Computed values

When cubic In2HgSe4 (Fd-3m) is calculated with r2SCAN+rVV10, the bulk modulus K is 62 GPa.

We ran revTPSS on SrLaRhTiO6 (P21) and found that its atomic volume is 12 Å^3/atom.

In the lab, GaP (phase not stated) shows a band gap of 2.25 eV (300 K, thermal band gap). We ran HSE06 hybrid DFT on 4H-GaP (P63mc) and found that its computed band gap is 2.2 eV.

When rhombohedral BeSi4C4 (R3m) is calculated with HSE06 with spin-orbit coupling where it matters, at 300 K, the valence-band DOS effective mass md* from HSE06 is 1.73 m_e.

When tetragonal BiNi2Y4Ca (I4/mcm) is calculated with r2SCAN meta-GGA, the Fermi velocity vF is 2.18 10⁵ m/s.

We ran r2SCAN+U on Ca3VO4 (Pm-3m) and found that its bulk modulus K is 127 GPa.

We ran r2SCAN meta-GGA on the (11-20) surface plane of rhombohedral BiSbS3 (R3m) and found that its surface energy per unit area is 0.3 J m⁻².

When cubic Ni4CoMn4Li3Ge4 (P-43m) is calculated with r2SCAN meta-GGA, the magnetic moment per atom is 1.1 Bohr magnetons per atom.